{"formula": "La4Te7", "sg": "Cmm2", "case": "neutral Te vacancy (5-fold site), 33-atom cell", "xc": "LDA", "density of states within about 0.4 eV of the Fermi level [states/eV per atom]": 0.270}
{"formula": "TiTaWRu", "sg": "P4mm", "case": "(110) surface, 8.9 Å film", "xc": "r2SCAN", "mean distance to the nearest neighbour [Å]": 2.648, "distance between the film's outermost nuclei [Å]": 6.649, "shortest distance between two atoms [Å]": 2.583}